Simulation summary

| formula | symmetry | case | functional | remark | result |
|---|---|---|---|---|---|
| La3AgAl3Ge2 | P31m, trigonal | neutral Al interstitial (Al_i), 27-atom supercell | HSE03 | - | DOS within ~0.4 eV of EF 0.404 states/eV per atom |
| A-site-ordered perovskite CaCu3Mn4O12 | - | Re on the Mn site (ReMn), sublattice concentration 1/8 | PBEsol | doubtful: the moment doesn't fit the electron count, so bands are partly filled on this k-mesh | DOS within ~0.4 eV of EF 0.284 states/eV per atom; spin polarization around the Fermi energy 22.22 %; M_tot per cell 16.77 μB; largest local spin magnetic moment μ_spin 2.357 μB |
| SrPdIn | P-62m, hexagonal | - | PBEsol | without LO-TO splitting | top zone-centre optical mode 146 cm⁻¹ |
| VNiP | P-62m, hexagonal | Se on the P site (Se_P) (3-fold site), sublattice concentration 1/9 | MGGAC | - | DOS within ~0.4 eV of EF 0.852 states/eV per atom |
| TaW5Mo4 | P4/mmm | (110) surface, 6.7 Å film | PBEsol | - | γ_surf 3.44 J/m2 |
| Pb3SnSe4 | P4/mmm, tetragonal | (110) slab, d_slab = 9.1 Å | HISS | - | calculated direct gap Eg,dir 0.987 eV |
| MgSc5N6 | C2/m, monoclinic | - | PBEsol | - | volume 11.1 Å^3/atom |
| In2SSeTe | Cm | sheet, 1 layer | r2SCAN+D3(BJ) | doubtful: it includes the strain energy of another functional's geometry | E_form -0.51 eV atom⁻¹ |
| Hf3Zr2S8Te2 | Cm, monoclinic | two-dimensional (2D) nanosheet, 2-layer-thick film | HSE06+D3 | - | electron affinity 4.93 eV |
| ScZr2Al | P4/mmm, tetragonal | Mn on the Zr site (MnZr), sublattice concentration 1/16 | HSE06 | doubtful: it includes the strain energy of another functional's geometry | ΔE_sub 0.12 eV |
| HfZrS2Se2 | - | two-dimensional (2D) nanosheet | HSE06 | - | VBM depth below vacuum 6.46 eV |
| MgSc5Cu4Ni2 | Cm, monoclinic | - | r2SCAN | - | mean Cu–neighbor distance (14 nearest neighbors) 2.951 Å; mean Ni–neighbor distance (14 nearest neighbors) 2.946 Å |
| Sr2Zn2In3Ga3 | C2 | - | r2SCAN+SOC | - | volume 23.4 Å^3/atom |
| MgHf3N4 | Pm-3m, cubic | neutral missing N atom (VN) (next to 6 Hf), 32-atom supercell | SCAN | - | DOS within ~0.4 eV of EF 0.182 states/eV per atom |
| Sc5GeSe5 | C2/m, monoclinic | - | HSE12s | - | DOS within ~0.4 eV of EF 0.197 states/eV per atom |
| Ru4RhPt3 | P4mm, tetragonal | - | PET-OMAD-S (machine-learned potential) | - | lowest optical phonon frequency at Γ (imaginary shown as negative) 58.01 cm⁻¹ |